First-principles data

[DFT (r2SCAN)] hexagonal Sn₆Mn₆Lu (P6/mmm, No. 191): C11 = 123 GPa, C12 = 22.6 GPa, C13 = 33.6 GPa, C33 = 172 GPa, C44 = 45.6 GPa
[DFT (r2SCAN)] Sr3Cu2Ge4 (C2/m): C46 = -5.4 GPa
[r2SCAN+rVV10] monoclinic ZnN₄H₈Te (P2₁, No. 4): C46 = -0.4 GPa
[DFT (r2SCAN)] monoclinic Ga₃Zn₂Mg₂ (C2/m, No. 12): C46 = -6.4 GPa
[r2SCAN+rVV10] C10H7BF2N2O2 (P-1): C45 = -1.8 GPa, C46 = -1.8 GPa, C56 = -0.4 GPa
[r2SCAN+rVV10] Sb2Se3 (P21/c): C46 = 1.0 GPa
[DFT (r2SCAN)] tetragonal PdRhLaSb₂ (P4/nmm, No. 129): C11 = 162 GPa, C12 = 76.5 GPa, C13 = 93.7 GPa, C33 = 161 GPa, C66 = 31.5 GPa
[DFT (r2SCAN)] orthorhombic Ga₄Cu₂YCa (Amm2, No. 38): C11 = 150 GPa, C12 = 72.9 GPa, C13 = 25.4 GPa, C22 = 144 GPa, C23 = 57.9 GPa, C33 = 136 GPa